Simulation summary

| Crystal | Symmetry | System | Method | Remark | Result | expt. |
|---|---|---|---|---|---|---|
| tetragonal AgGaS$_{2}$ | - | - | r²SCAN | - | calculated band gap 1.50 eV | band gap = 2.7 eV (chalcopyrite, 298 K) |
| trigonal Ca$_{3}$PdGa$_{3}$Ge$_{2}$ | P31m | substitutional tin impurity at the germanium site, site fraction 1/6 | SOGGA | - | substitution energy 0.31 eV | - |
| CdTiAlGa | Pmm2 | - | HSE06 | - | calculated band gap 0.00 eV | - |
| monoclinic K$_{2}$NaInBr$_{4}$ | P2/m | neutral vacant potassium site (site 2 of 2), simulation box of 32 atoms | r²SCAN | - | mean outward shift of the defect site's first shell of neighbours 0.151 Å; largest shift of a host atom 0.204 Å | - |
| rhombohedral TaWMoP$_{3}$ | R3 | substitutional vanadium impurity at the tungsten site, site fraction 1/4 | r²SCAN | - | lattice constant a 5.642 Å; lattice constant c 9.659 Å; mean distance from the doped site to its 6 nearest neighbours 2.441 Å; change in volume per atom -0.512 % | - |
| YFe2Ge2 | I4/mmm | As substituting for Ge, 10% As | PBEsol+DMFT | - | largest lasting moment of a d shell in the paramagnet 0.563 μB; largest instantaneous moment of a d shell 1.818 μB | - |
| Bi2Sb4Te9 | P3m1 | neutral Te vacancy (site 3 of 9), 45-atom cell, from the pure elements | BLYP+D3 | doubtful: it includes the strain energy of another functional's geometry | formation energy 1.85 eV | - |
| cubic CaFe$_{4}$Sb$_{12}$ | Im$\bar{3}$ | substitutional cadmium impurity at the antimony site, site fraction 1/24 | PBEsol | - | density of states within about 0.4 eV of the Fermi level 0.750 states/eV per atom; spin polarisation near the Fermi level -17.38 %; net spin moment of the cell 2.204 μB; largest spin moment on one atom 0.869 μB | - |
| InGaSe3 | C2/m | sheet, 2 layers | r2SCAN+D3(BJ) | - | mean distance to the nearest neighbour 2.468 Å; height between the outermost atoms 18.92 Å; mean spacing of the layers 10.41 Å | - |
| TlTaF6 | R-3m | - | r²SCAN | doubtful: it includes the strain energy of another functional's geometry | formation energy -3.19 eV/atom | - |
| Ru3CoNi2 | Cm | (010) surface, 3.9 Å film | MACE-MPA-0 (machine-learned potential) | - | surface energy 2.50 J/m2 | - |
| hexagonal Ni$_{3}$ZnSi$_{2}$ | P6/mmm | substitutional aluminum impurity at the nickel site, site fraction 1/18 | r²SCAN | - | lattice constant a 4.932 Å; lattice constant c 3.710 Å; mean distance from the doped site to its 10 nearest neighbours 2.495 Å; change in volume per atom 1.288 % | - |
| MgMnAu$_{2}$ | - | (110) surface slab, thickness: approx. 9 Å | r²SCAN | - | work function 4.22 eV | - |
| hexagonal PdAuAg$_{6}$ | P$\bar{6}$m2 | substitutional copper impurity at the gold site, site fraction 1/6 | r²SCAN | - | density of states within about 0.4 eV of the Fermi level 0.253 states/eV per atom | - |
| orthorhombic V$_{5}$Ir | Cmmm | (010) facet, 18.7 Å slab | r²SCAN | - | mean distance to the nearest neighbour 2.522 Å; distance between the film's outermost nuclei 16.68 Å; shortest distance between two atoms 2.481 Å | - |
| trigonal IrCo | P$\bar{3}$m1 | (10$\bar{1}$0) facet, 4.6 Å slab | HISS | - | calculated band gap 0.00 eV | - |
| LaPdGa | P-6m2 | neutral La vacancy, 36-atom cell | r²SCAN | - | density of states within about 0.4 eV of the Fermi level 0.728 states/eV per atom | - |
| monoclinic InGa$_{2}$Al$_{3}$P$_{6}$ | C2 | - | WC | - | calculated smallest direct gap 1.645 eV | - |
| tetragonal TiVAs | P4/nmm | - | LDA | - | density of states within about 0.2 eV of the Fermi level 0.840 states/eV per atom | - |
| rhombohedral SrS$_{2}$O$_{6}$ | R3 | isolated sheet, 2L | N12-SX | doubtful: the cells may differ in a second way, such as a distortion that only some of them made, so their differences needn't come from the stated change | calculated smallest direct gap 7.577 eV | - |
| tetragonal CrNi$_{14}$Cu | P4/mmm | neutral vacant nickel site (site 5 of 5), simulation box of 32 atoms | r²SCAN | - | mean outward shift of the defect site's first shell of neighbours -0.024 Å; largest shift of a host atom 0.123 Å | - |
| hexagonal Bi$_{2}$Si$_{3}$O$_{9}$ | P6$_{3}$/m | substitutional selenium impurity at the bismuth site, site fraction 1/4 | r²SCAN | - | lattice constant a 6.833 Å; mean distance from the doped site to its 3 nearest neighbours 1.880 Å; change in volume per atom 0.540 % | - |
| monoclinic In$_{2}$TiF$_{6}$ | C2/m | - | HSE06 | - | calculated band gap 2.22 eV | - |
| monoclinic SrPS$_{3}$ | P2$_{1}$/c | substitutional antimony impurity at the sulfur site (site 1 of 3), site fraction 1/24 | r²SCAN | - | calculated widest gap near the Fermi level 1.567 eV; calculated gap between filled and empty levels 0.761 eV | - |
| monoclinic In$_{6}$P$_{3}$As$_{2}$Sb | Pm | - | OFR2 | - | calculated gap between filled and empty levels 0.000 eV | - |
| tetragonal RuNi$_{4}$ | I4/m | neutral carbon at an interstitial site, ruthenium-rich, 30 atoms/cell | optB88-vdW | doubtful: it includes the strain energy of another functional's geometry | formation energy 1.16 eV | - |
| rhombohedral Rb$_{2}$K$_{2}$BeAs$_{2}$ | R$\bar{3}$m | - | PET-OMAD-S (machine-learned potential) | - | elastic constant C44 2.60 GPa; Poisson's ratio (Hill average) 0.341; longitudinal speed of sound in a polycrystal 2.893 km/s; transverse speed of sound in a polycrystal 1.420 km/s; elastic Debye temperature 144.4 K | - |
| orthorhombic ordered Zr$_{0.4}$Ti$_{0.6}$N | Immm | (010) facet, 8.8 Å slab | PBEsol | - | calculated band gap 0.00 eV | - |
| rhombohedral Mg$_{4}$Au$_{3}$Bi | R$\bar{3}$m | neutral carbon at an interstitial site, simulation box of 32 atoms | vdW-DF2 | - | density of states within about 0.4 eV of the Fermi level 0.271 states/eV per atom | - |
| BaAl2O4 | P6322 | - | PBEsol | - | formation energy -3.08 eV/atom | BaAl2O4 (P63): formation enthalpy = -557.88 kcal/mol (298 K) |
| tetragonal BaBi$_{4}$O$_{6}$Cl$_{2}$ | I4/mmm | substitutional sulfur impurity at the chlorine site, site fraction 1/4 | HSE03 | - | density of states within about 0.4 eV of the Fermi level 0.320 states/eV per atom | - |
| Li2PtH6 | Fm-3m | (111) surface, 3.8 Å film | WC | - | ionization energy 6.43 eV | - |